[r2SCAN+rVV10] clean (0001) surface of ruthenium, reaction Ta(NMe2)5 → Ta(NMe2)4* + NMe2* (Ta(NMe2)5 = pentakis(dimethylamido)tantalum) at a full inhibitor layer of aniline (bound by aniline → C6H6N* + ½ H2; 1.9 per nm²), slab cell with a surface area of 1.57 nm²: Bader charge of the reacting Ru atom at the transition state = 0.15 e, Bader charge of the reacting Ta atom at the transition state = 2.52 e, Bader charge of the reacting N atom at the transition state = -1.09 e